First-principles data

Rb2ZrWCl6 (space group P-3m1) was studied in DFT-PBE, where its volume equals 27.5 Å³ per atom.
palmierite-type strontium orthovanadate was studied in DFT-PBEsol, where its formation energy equals -2.93 eV per atom.
Within DFT-PBE, CdHgTe2 (space group P3m1) (remark: without LO-TO splitting) is found to have a highest zone-center phonon frequency of 131 cm⁻¹.
Within DFT-PBE, Cu2GaBS4 (space group I-4) is found to have a volume of 16.7 Å³ per atom.
Within rev-vdW-DF2, TaNbS4 (space group P-6m2) is found to have a density of states within about 0.2 eV of the Fermi level of 0.814 states/eV per atom, a shear modulus (Hill average) of 37.46 GPa, a Young's modulus (Hill average) of 92.77 GPa, an elastic constant C11 of 198.9 GPa, an elastic constant C12 of 70.77 GPa and an elastic constant C13 of 13.06 GPa.
Within DFT (LDA), WMoS2Se2 (space group P-6m2) is found to have a volume of 18.3 Å³ per atom.
lithium nitrate (space group R-3c) (uniaxial [11-20] strain of +2.25%, laterally clamped) was studied in HSE06@PBE, where its calculated smallest direct gap equals 5.551 eV.
Within GW (G0W0@PBE), C3Si (space group P-4m2) (-1% isotropic strain within the (001) plane) is found to have a calculated band gap of 1.94 eV.